Calculated properties

RuAl (space group Pm-3m), randomly distributed Si_Al substitutional defects, mean over directions with stationary atoms, defect-to-lattice-site ratio 11.8:100, or 24% of the aluminum positions by r²SCAN + Kubo-Greenwood on PBEsol geometries => residual (zero-temperature) resistivity 4.4 μΩ cm, ratio of residual resistivity ρ_0 to defect content 0.37 μΩ cm per % of sites